Simulation summary

Q: What does r²SCAN shifted to the HSE06 gap give for Ba5(AsO4)3Cl (P6_3/m)?
A: The index of refraction at 589 nm for light polarized perpendicular to the c-axis is 1.76 and the RI at 589 nm (along c) is 1.77.
In the lab, it shows a refractive index of 1.88 (at 589 nm, in the basal plane) and a refractive index of 1.884 (at 589 nm, along c).

Q: What does r²SCAN+rVV10 shifted to the HSE06 gap give for Rb3Mg2PaSe6 (C2/m)?
A: The refractive index at 589 nm normal to the ab plane is 2.28, the refractive index at 589 nm for light polarized along b is 2.43 and the refractive index na at 589 nm is 2.43.

Task: estimate the r²SCAN+U+rVV10 shifted to the HSE06 gap result for TlPbTiBr6 (P1).
Answer: real part of the refractive index at 589 nm with the electric field 14° off the a axis 2.19, refractive index at 45° from [001] at a wavelength of 589 nm 2.28 and refractive index at 589 nm for light polarized at 20° to b 2.33

Q: What does r²SCAN shifted to the HSE06 gap give for Ba5Bi2O10 (Cc)?
A: The refractive index nearly perpendicular to (100) at a wavelength of 589 nm is 2.05, the refractive index at 589 nm for light polarized along b is 2.07 and the refractive index at 9° from [001] at a wavelength of 589 nm is 2.12.

Q: What does r²SCAN+rVV10 shifted to the HSE06 gap give for KMgSb (P4/nmm)?
A: The index of refraction at 589 nm for light polarized perpendicular to the c-axis is 3.25 and the RI at 589 nm (along c) is 3.03.

Task: estimate the r²SCAN shifted to the HSE06 gap + SOC result for YBiO2I2 (P4mm).
Answer: index of refraction at 589 nm for light polarized perpendicular to the c-axis 2.78 and RI at 589 nm (along c) 2.50

Q: What does r²SCAN+U shifted to the HSE06 gap give for Na2LiUO4 (I4/mmm)?
A: The index of refraction at 589 nm for light polarized perpendicular to the c-axis is 1.83 and the RI at 589 nm (along c) is 1.94.

Task: estimate the r²SCAN shifted to the HSE06 gap result for Li3Sm2TmSe6 (C2/m).
Answer: refractive index at 589 nm normal to the ab plane 2.56, refractive index na at 589 nm 2.71 and refractive index at 589 nm for light polarized along b 2.71

Task: estimate the r²SCAN+U+rVV10 shifted to the HSE06 gap result for C4H12Cu3Mo2N2O10 (P-1).
Answer: real part of the refractive index at 589 nm with the electric field 26° off the a axis 1.92, refractive index at 589 nm for light polarized at 20° to b 1.96 and refractive index at 16° from [001] at a wavelength of 589 nm 2.01

Q: What does r²SCAN shifted to the HSE06 gap give for Rb3DyV2O8 (P-3m1)?
A: The index of refraction at 589 nm for light polarized perpendicular to the c-axis is 1.84 and the RI at 589 nm (along c) is 1.90.

Task: estimate the r²SCAN+rVV10 shifted to the HSE06 gap result for RbSb3Se5 (P2_1/c).
Answer: refractive index at 589 nm for light polarized along b 3.68, refractive index at 61° from [001] at a wavelength of 589 nm 4.00 and real part of the refractive index at 589 nm with the electric field 22° off the a axis 4.61

Task: estimate the r²SCAN shifted to the HSE06 gap result for SrMg2P2 (P-3m1).
Answer: index of refraction at 589 nm for light polarized perpendicular to the c-axis 2.83 and RI at 589 nm (along c) 2.88

Q: What does r²SCAN+rVV10 shifted to the HSE06 gap give for C6H7CdI2NO (P-1)?
A: The real part of the refractive index at 589 nm with the electric field 13° off the a axis is 1.74, the refractive index at 23° from [001] at a wavelength of 589 nm is 1.95 and the refractive index at 589 nm for light polarized at 31° to b is 2.07.

Q: What does r²SCAN shifted to the HSE06 gap give for PbZnF6 (R-3)?
A: The index of refraction at 589 nm for light polarized perpendicular to the c-axis is 1.62 and the RI at 589 nm (along c) is 1.64.

Task: estimate the r²SCAN+U shifted to the HSE06 gap result for K2MnSn3O8 (R3m).
Answer: index of refraction at 589 nm for light polarized perpendicular to the c-axis 1.81 and RI at 589 nm (along c) 1.70

Q: What does r²SCAN shifted to the HSE06 gap give for PmDyV2O8 (I-4m2)?
A: The index of refraction at 589 nm for light polarized perpendicular to the c-axis is 2.01 and the RI at 589 nm (along c) is 2.19.